Computed values

## C14H10N6S4Zn (space group P2_12_12), point defect V_{N}, site 4c at 0.11 0.05 0.4
r2SCAN+rVV10 with HSE06 band edges results
remark: further charges may be stable
(+/0) defect level above the top of the valence band: 1.10 eV
(+/0) defect level below the bottom of the conduction band: 1.53 eV

## silver zinc gallium sulfide AgZn2GaS4 (space group I-42m), (101) slab, terminated by half a layer of Ag over S, from the bulk band edges
hybrid DFT (HSE06) results
ionization energy: 6.48 eV

## β-ZrSi(111) slab (space group Cmcm), terminated by Si over Zr
DFT (r2SCAN) results
mean tensile surface stress (τ11 + τ22)/2: 1.7 N/m

## X1-Lu2SiO5, point defect Cl_{O}, site 4e at 0.29 0.06 0.3
hybrid DFT (HSE06) results
(+/-) defect level above the top of the valence band: 4.98 eV
(+/-) defect level below the bottom of the conduction band: 1.37 eV